Within r2SCAN+rVV10, triclinic CsGeTaS5 (space group #1) is found to have a magnetic moment per atom of 0.0 μ_B/atom. tetragonal Sc2Pd6H (space group #123) was studied in r2SCAN, where its calculated energy band gap equals 0.0 eV. Within r2SCAN, rhombohedral Zr2GeWN6 (space group #146) is found to have a magnetic moment per atom of 0.0 μ_B/atom. Within r2SCAN, of the electrons alone, at long wavelengths, cubic KNaSiF6 (space group #216) is found to have a linear birefringence of 0.000 and a refractive index n of 1.344. Within r2SCAN, triclinic Li3MoO4 (space group #2) is found to have a magnetic moment per atom of 0.0 μ_B/atom. Within r2SCAN+rVV10, LiAgO2 (space group Pnma) is found to have a mean atomic volume of 11 Å³ per atom. BCN (space group P3m1) was studied in r2SCAN, where its magnetic moment per atom equals 0.0 μ_B/atom. Within r2SCAN+rVV10, orthorhombic HgIBr (space group #36) is found to have a mass per unit volume of 6.35 g/cm^3, a formation energy with respect to competing phases of 7 meV/atom and a cohesive energy (E_coh) of 1.66 eV atom⁻¹.